First-principles data

crystal & symmetry & system & functional & remark & electron affinity [eV] & measured \\
\hline
Sc$_2$Se$_2$Te & - & neutral selenium-site vacancy (6-fold site) in a sheet, 35-atom simulation cell & GGA-PBEsol & doubtful & 4.91 & - \\
chromium thiophosphate (CrPS$_4$) & C2/m, #12 & nanosheet, 1-layer & rev-vdW-DF2 & - & 5.19 & - \\
boron nitride (BN) & P$\bar{6}$m2, #187 & nanosheet, 5 monolayers & rev-vdW-DF2 & - & 1.63 & BN (cubic, F-43m): electron affinity -0.3 eV \\
InGa$_3$N$_4$(010) slab & Cm, #8 & film thickness 6.5 Å & optB86b-vdW & - & 4.61 & - \\
MgGeAs2 & Pna21 & (010) surface, 4.2 Å film & SCAN & - & 4.17 & - \\
SiSn(010) slab & Imm2, #44 & hydrogen-terminated film, 7.4 Å thick & GGA-PBE & - & 3.77 & - \\
Cr$_2$I$_3$Br$_3$ & - & nanosheet & LDA & doubtful & 5.03 & - \\
WMoS$_4$ & Cm, #8 & nanosheet, 2 monolayers & HSE06 & doubtful & 3.86 & - \\